{"compound": "Hg6S2TeSe3", "space_group": "P1", "method": "HSE06", "energy relative to the composition-weighted average of Hg3SSe2 and Hg3STe2 in their Cc forms [meV atom⁻¹]": 3.792}